crystal  space group  system  functional  result
TaNbCN  P3m1  under uniaxial strain of +1% in the [1-100] direction, other dimensions fixed  GGA-PBE  mean nearest-neighbour distance 2.251 angstrom; minimum distance from C to its nearest neighbors 2.245 angstrom; d_max from C to its first coordination shell 2.255 angstrom
PbTaCSn  P3m1  cell parameters taken from GeTaCSn  GGA-PBEsol  mean nearest-neighbour distance 2.301 angstrom; Pb-site bond distance averaged over the first neighbor shell 2.884 angstrom
Ge4ScBi3Te10  Pm  +1.5% biaxial strain in the (001) plane, other dimensions held  r²SCAN  mean nearest-neighbour distance 2.844 angstrom; minimum distance from Bi to its nearest neighbors 2.917 angstrom; d_max from Bi to its first coordination shell 3.662 angstrom
intermetallic CoCuAl  P3m1  cell parameters taken from CoAgAl  GGA-PBEsol  mean nearest-neighbour distance 2.567 angstrom; Cu-site bond length averaged over the 12 nearest neighbours 2.727 angstrom
D022 NbPd3  I4/mmm  +2.4% biaxial strain in the (100) plane, other dimensions held  r²SCAN  mean nearest-neighbour distance 2.795 angstrom; minimum distance from Pd to its nearest neighbors 2.795 angstrom; d_max from Pd to its first coordination shell 2.874 angstrom
Ga₂AlP₂As  I-4m2  cell parameters taken from In₂AlP₂As  GGA-PBEsol  mean nearest-neighbour distance 2.503 angstrom; Ga-site bond length averaged over the 4 nearest neighbours 2.525 angstrom
Sn5S2Se2Te  R-3m  on the lattice of Ge5S2Se2Te  GGA-PBEsol  mean nearest-neighbour distance 2.750 angstrom; Sn-site bond length averaged over the 6 nearest neighbours 2.774 angstrom
KSrCO₃F  P-6m2  under uniaxial strain of +4.5% in the [0001] direction, other dimensions fixed  GGA-PBEsol  mean nearest-neighbour distance 1.871 angstrom; minimum distance from Sr to its nearest neighbors 2.453 angstrom; d_max from Sr to its first coordination shell 2.628 angstrom
scandium yttrium aluminum nitride (Sc₂YAlN₄)  Cm  cell parameters taken from Sc₂InAlN₄  GGA-PBE  mean nearest-neighbour distance 2.154 angstrom; Y-site bond length averaged over the 6 nearest neighbours 2.323 angstrom
lithium cobalt gallium oxide (LiCo₂GaO₄)  C2/m  +3% (001) biaxial strain, out-of-plane dimension fixed  GGA-PBEsol  mean nearest-neighbour distance 1.966 angstrom; minimum distance from Li to its nearest neighbors 2.100 angstrom; d_max from Li to its first coordination shell 2.100 angstrom
barium cadmium antimonide (BaCd₂Sb₂)  Cmc2₁  cell parameters taken from BaCa₂Sb₂  GGA-PBEsol  mean nearest-neighbour distance 3.029 angstrom; Cd-site bond distance averaged over the first neighbor shell 3.433 angstrom
Fe6PtPd  P4/mmm  +1.2% shear strain between [100] and [001]  GGA-PBEsol  mean nearest-neighbour distance 2.581 angstrom; minimum distance from Pt to its nearest neighbors 2.584 angstrom; d_max from Pt to its first coordination shell 2.614 angstrom
magnesium zinc oxide (MgZn₂O₃)  Cm  +3.6% (100) biaxial strain, out-of-plane dimension fixed  r²SCAN  mean nearest-neighbour distance 2.016 angstrom; minimum distance from Zn to its nearest neighbors 2.010 angstrom; d_max from Zn to its first coordination shell 2.040 angstrom
intermetallic CoAu₂Ag  C2/m  under uniaxial strain of +1.6% in the [100] direction, other dimensions fixed  GGA-PBEsol  mean nearest-neighbour distance 2.715 angstrom; minimum distance from Co to its nearest neighbors 2.697 angstrom; d_max from Co to its first coordination shell 2.892 angstrom
tetracobalt nitride  Pm-3m  cell parameters taken from Mn₄N  GGA-PBEsol  mean nearest-neighbour distance 1.997 angstrom; Co-site bond distance averaged over the first neighbor shell 2.354 angstrom
bismuth gallium aluminum nitride (Bi₂Ga₂AlN₅)  I-4m2  cell parameters taken from In₂Ga₂AlN₅  GGA-PBEsol  mean nearest-neighbour distance 1.956 angstrom; Bi-site bond length averaged over the 4 nearest neighbours 2.264 angstrom